Computed values

tungsten diffusion along the Σ5 (210)[001] symmetric tilt grain boundary in fcc iridium by RPBE (remark: the same calculation in r2SCAN missed its lab check) -> segregation energy, E_seg, with respect to the most stable bulk site in Ir (negative for attraction) -0.10 eV